Computed values

Q: What does r2SCAN give for monoclinic BaSr3I4Br4 (space group Pm, monoclinic)?
A: The average bond length from Ba to its 9 closest atoms is 3.485 angstrom and the average bond length from Sr to its 9 closest atoms is 3.418 angstrom.

Q: What does PBEsol give for monoclinic ordered Ba0.125Sr0.875Sn2 (space group Pm, monoclinic)?
A: The average bond length from Ba to its 9 closest atoms is 3.486 angstrom and the average bond length from Sr to its 9 closest atoms is 3.473 angstrom.